We ran GGA-PBE on CdZn3S2Se2 (P3m1, #156) (+2.4% axial strain in the [1-100] direction) and found that its energy relative to the unstrained cell is 2.575 meV/atom and its uniaxial stress, positive in tension is 1.579 GPa.
We ran GGA-PBEsol on Ba2HfTe4 (I4/mmm) (+2.4% biaxial strain in the (001) plane) and found that its energy relative to the unstrained cell is 10.72 meV/atom and its mean in-plane stress, positive in tension is 1.864 GPa.
When chalcopyrite AIS (I-42d, #122) (biaxial ε_∥ = +1%, (110) plane) is calculated with GGA-PBEsol, the energy relative to the unstrained cell is 1.129 meV/atom and the mean in-plane stress, positive in tension is 0.881 GPa.
We ran GGA-PBEsol on c-boron nitride (+3% axial strain in the [111] direction) and found that its energy relative to the unstrained cell is 14.48 meV/atom and its uniaxial stress, positive in tension is 26.88 GPa.
When Ba2PbSn3O9 (P4/mmm, #123) (under +1.2% shear between [100] and [001]) is calculated with GGA-PBE, the energy relative to the unstrained cell is 0.543 meV/atom and the shear stress is 0.997 GPa.
We ran MACE-MPA-0 (machine-learned potential) on Pd2GeSi (P21/m) (+1.5% shear strain between [001] and [100]) and found that its energy relative to the unstrained cell is 0.850 meV/atom and its shear stress is 1.168 GPa.
We ran optB88-vdW on InAlN2 (R-3m, #166) (biaxial ε_∥ = -0.5%, (0001) plane) and found that its energy relative to the unstrained cell is 0.790 meV/atom and its mean in-plane stress, positive in tension is -2.365 GPa.
We ran GGA-PBE on CdZnW2O8 (P2, #3) (under +1.5% shear between [001] and [010]) and found that its energy relative to the unstrained cell is 0.406 meV/atom and its shear stress is 0.729 GPa.
We ran GFN1-xTB (tight binding) on wurtzite aluminium phosphide (+2% axial strain in the [1-100] direction) and found that its energy relative to the unstrained cell is 2.663 meV/atom and its uniaxial stress, positive in tension is 1.979 GPa.
We ran PET-OMAD-S (machine-learned potential) on SnGe2N4 (R3m) (+1.2% shear strain between [1-100] and [11-20]) and found that its energy relative to the unstrained cell is 0.718 meV/atom and its shear stress is 1.740 GPa.
When Ni5AuZn6 (Pmmm) (-0.5% uniaxial strain along [100]) is calculated with PET-OMat-S (machine-learned potential), the energy relative to the unstrained cell is 0.059 meV/atom and the uniaxial stress, positive in tension is -0.297 GPa.
When Cd5S2Se2Te (I-4m2) (+1.5% biaxial strain in the (100) plane, other dimensions held) is calculated with Stillinger-Weber (force field), the energy relative to the unstrained cell is 4.850 meV/atom and the mean in-plane stress, positive in tension is 1.825 GPa.